Simulation summary

HSE06//r2SCAN+rVV10 predicts that OH-bearing a-SiO2 + 0.7 HF(ads)/nm² in a rearranged geometry (cell area 1.45 nm²) (remark: a rebuilt layer, which a real surface needn't reach; one patch of a glass that a learned potential made) has a VBM of the upper half of the slab vs. vacuum of -9.35 eV and an E_CBM − E_vac for the slab's top half of -1.77 eV.

r2SCAN+rVV10 predicts that a rearranged form of bare monoclinic HfO2(001), after adsorbing 8.5 HF per nm² (1.05 nm² cell) (remark: a rebuilt layer, which a real surface needn't reach) has a VBM of the upper half of the slab vs. vacuum of -7.83 eV and an E_CBM − E_vac for the slab's top half of -2.78 eV.

HSE06//r2SCAN+rVV10 predicts that the initially bare β-Si3N4(10-10) surface after substitution of 3 F for each of 6.0 N atoms per nm² (cell area 1.32 nm²) (remark: a rebuilt layer, which a real surface needn't reach) has a VBM of the upper half of the slab vs. vacuum of -8.75 eV and an E_CBM − E_vac for the slab's top half of -2.77 eV.

r2SCAN+rVV10 predicts that a rearranged form of amorphous Al2O3 with OH, after adsorbing 7.2 HF per nm² (1.11 nm² cell) (remark: a rebuilt layer, which a real surface needn't reach; one patch of a glass that a learned potential made) has a VBM of the upper half of the slab vs. vacuum of -7.94 eV and an E_CBM − E_vac for the slab's top half of -3.05 eV.